AgNiCo₂ (I4/mmm, tetragonal) was studied in PET-OMat-S (machine-learned potential), where its shear modulus (Hill average) equals 51.18 GPa, its Young's modulus (Hill average) equals 138.7 GPa, its elastic constant C11 equals 195.9 GPa, its elastic constant C12 equals 164.7 GPa, its elastic constant C13 equals 127.0 GPa and its elastic constant C33 equals 209.6 GPa. CoSr₃C₃PN₂ (Pm, monoclinic) was studied in r²SCAN50, where its volume equals 18.9 Å³/atom.